Calculated properties

Task: estimate the DFT (PBEsol) result for TiZrBa2O6 (P4/mmm, No. 123) (-0.75% [110] uniaxial strain).
Answer: total energy per atom referenced to zero strain 0.656 meV per atom and σ (uniaxial, tension positive) -1.954 GPa